DFT results

compound  space group  theory  spin contribution to the magnetization [T]  measured
TiNiSi-type NiMnSi  -  r2SCAN + SOC  0.99  saturation moment per atom 0.773 μB (300 K, at 20 kOe)
Mn5ZnS8  F-43m, cubic  r2SCAN + SOC  0.49  -
η-Co2Mo4C  -  r2SCAN + SOC  0.24  -
Fe3Nb  Fm-3m, cubic  r2SCAN + SOC  1.31  -
MnNbB4  P6/mmm, hexagonal  r2SCAN + SOC  0.63  -
CuFe4Mo  F-43m, cubic  r2SCAN + SOC  1.14  -
ZrMnRbSe3  Cmcm, orthorhombic  r2SCAN + SOC  0.30  -
Pd20Mn3P6  Fm-3m, cubic  r2SCAN + SOC  0.12  -
GaCo4Hf  F-43m, cubic  r2SCAN + SOC  0.92  -
MoInMgF6  P-31c, trigonal  r2SCAN + SOC  0.23  -
Al4Mn5Ti  P4/mmm, tetragonal  r2SCAN + SOC  1.17  -
Mn3Ti3S8  R-3m  r2SCAN + SOC  0.13  -
RuFe3Zr2  P63/mmc, hexagonal  r2SCAN + SOC  0.78  -
Ga8Co4La  I4/mmm, tetragonal  r2SCAN + SOC  0.32  -
Co2FeY  R-3m, rhombohedral  r2SCAN + SOC  0.95  -
PtFe4Zr  F-43m, cubic  r2SCAN + SOC  1.38  -
Mn5CrTi2B2  P4/mbm, tetragonal  r2SCAN + SOC  0.64  -
Co3Ge  Pm-3m, cubic  r2SCAN + SOC  1.22  -
Cr2MoV  Fm-3m, cubic  r2SCAN + SOC  0.13  -
Gd2CaK7B15O30  R32, rhombohedral  r2SCAN + SOC  0.21  -
half-Heusler MnPtSn  F-43m  r2SCAN + SOC  0.77  saturation moment per atom 1.17 μB (C1b)
Fe10ScSi2  Immm, orthorhombic  r2SCAN + SOC  1.69  -
Fe3MnAs4  Pm, monoclinic  r2SCAN + SOC  0.10  -
NbTiZr2  Fm-3m, cubic  r2SCAN + SOC  0.12  -